Simulation summary

HSE06 ΔSCF on r2SCAN+rVV10 geometries gives a surface O atom (bonded to H and Si, and to Al of the adsorbate; donating an H bond to O; 0.1 Å below the adsorbate-free surface's top heavy atom) beside intact adsorbed AlMeCl2 on α-cristobalite SiO2(101) with 4.9 single silanols per nm² (coverage 0.61 per nm²) (remark: its lab check passed, but had no case like this) a BE(O 1s) relative to E_vac of the surface prior to adsorption (single-line experimental calibration) of 539.85 eV and a XPS chemical shift of O 1s from the substrate component of 1.90 eV.